Computed values

Within RPBE on r2SCAN geometries, dissolved Li in Mo3Al (Pm-3n) (rich limits set by the pure elements or spontaneous vacancies, ignoring other compounds) (remark: the same calculation in r2SCAN missed its lab check; this route is in doubt) is found to have an equilibrium activation energy Q for diffusion via Mo vacancies in the Mo-rich limit, measured from its lowest-energy site of 6.17 eV and an activation energy for Mo-vacancy-mediated diffusion at equilibrium under Al-rich conditions, referenced to the most stable site of 5.21 eV.
Within RPBE on r2SCAN geometries, dissolved La in Mo3Si (Pm-3n) (rich limits set by the pure elements or spontaneous vacancies, ignoring other compounds) (remark: the same calculation in r2SCAN missed its lab check) is found to have an equilibrium activation energy Q for diffusion via Mo vacancies in the Mo-rich limit, measured from its lowest-energy site of 3.70 eV and an activation energy for Mo-vacancy-mediated diffusion at equilibrium under Si-rich conditions, referenced to the most stable site of 3.29 eV.
Within PBEsol on r2SCAN geometries, V dissolved in Mo2C (Pbcn) (rich limits from the elemental reference phases or the onset of spontaneous vacancy formation, neglecting secondary compound phases) (remark: the same calculation in r2SCAN missed its lab check; this route is in doubt) is found to have an equilibrium activation energy Q for diffusion via Mo vacancies in the Mo-rich limit, measured from its lowest-energy site of 5.60 eV and an activation energy for Mo-vacancy-mediated diffusion at equilibrium under C-rich conditions, referenced to the most stable site of 5.30 eV.